ilmenite NiTiO3 (R-3), (0001) surface, 9.2 Å film by DFT-r2SCAN → ionization energy 5.45 eV
MgAl2H8 (P-3m1, no. 164), 2D sheet, 1L by PBE+D3(BJ) → ionization energy 7.83 eV
Ga2AlP3 (P3m1), (11-20) surface, 5.7 Å film by HSE06@PBE → ionization energy 5.95 eV
ZrSiC2(10-10) surface (P6_3mc, no. 186), 8.8-Å-thick slab by DFT-PBE → ionization energy 4.19 eV
alpha-quartz SiO2 (P3221), (0001) surface, 7.3 Å film by DFT-PBEsol → ionization energy 8.51 eV; vs measured: SiO2 (amorphous): ionisation energy = 9.4 eV
Hf2SnS6, 2D sheet by DFT-PBEsol → ionization energy 6.49 eV
PdPtF6 (R-3), (11-20) surface, 13.2 Å film by DFT-PBE → ionization energy 7.93 eV
PtTe2, P substituting for Te in a sheet, 7.14% P by DFT-r2SCAN → ionization energy 4.84 eV
LiAsSe2(010) surface (Cc, no. 9), 8.1-Å-thick slab by r2SCAN+D3(BJ) → ionization energy 5.49 eV
β-Ga2O3(100) surface, 17.9-Å-thick slab by DFT-PBEsol → ionization energy 7.07 eV
AlBN2(010) surface (Cm, no. 8), 5.3-Å-thick slab by HSE06@PBE → ionization energy 5.89 eV
Pt3Se4S2, sheet by DFT-HSE06 → ionization energy 6.44 eV
AlP, (110) film, about 10 Å thick, with As for the outermost P by DFT-r2SCAN → ionization energy 5.76 eV
In2SeS (P-3m1, no. 164), 2D sheet, 2 monolayers by PBE+D3(BJ) → ionization energy 5.95 eV
Sb2O2BrI (P4mm, no. 99), 2D sheet, 2 monolayers by DFT-HSE06 (remark: doubtful) → ionization energy 6.98 eV
W2Se3S (Cm, no. 8), 2D sheet, 2 monolayers by DFT-HSE06 (remark: doubtful) → ionization energy 5.69 eV
WSeTe (Pnma, no. 62), 2D sheet, 2 monolayers by r2SCAN+D3(BJ) → ionization energy 4.92 eV
Cs2GeCl6(111) surface (Fm-3m, no. 225), 22.8-Å-thick slab by LAK → ionization energy 6.95 eV
CdI2-type HfSe2, 2D sheet, 4 monolayers by revPBE → ionization energy 5.49 eV
WO2F2 (Cmcm, no. 63), 2D sheet, 1L by rev-vdW-DF2 → ionization energy 9.02 eV
Bi2Te3, 2D sheet by optB86b-vdW → ionization energy 5.60 eV
MgZn3O4(11-20) surface (P3m1, no. 156), 6.5-Å-thick slab by HSE06@PBE → ionization energy 7.40 eV
In3AlGa2Se3Te3, sheet by r2SCAN+D3(BJ) (remark: doubtful) → ionization energy 5.11 eV
In2NP (P3m1), (11-20) surface, 5.7 Å film by DFT-PBEsol → ionization energy 5.23 eV